Simulation summary

1. zinc-blende indium antimonide: DFT (PBEsol) lattice constant a 6.497 Å, density 5.730 g/cm³, mean distance to the nearest neighbour 2.813 Å; vs experiment: a = 6.48 Å (cubic), density = 5.775 g/cm³ (cubic, 300 K)
2. HfTa2Mo3C6 [Pm]: PET-OMat-S (machine-learned potential) shear modulus (Hill average) 143.2 GPa, Young's modulus (Hill average) 369.3 GPa
3. Ga7AlN8 [Cm]: r2SCAN meta-GGA density 5.785 g/cm³, mean distance to the nearest neighbour 1.927 Å, lattice constant a 10.32 Å, lattice constant b 6.346 Å, lattice constant c 7.539 Å, β of the conventional cell 133.2 °
4. tetragonal Nb4 Si1 V1 [P4/mcc]: MACE-MPA-0 (machine-learned potential) elastic constant C44 63.45 GPa, Poisson's ratio (Hill average) 0.364, longitudinal speed of sound in a polycrystal 5.374 km/s, transverse speed of sound in a polycrystal 2.486 km/s, elastic Debye temperature 324.9 K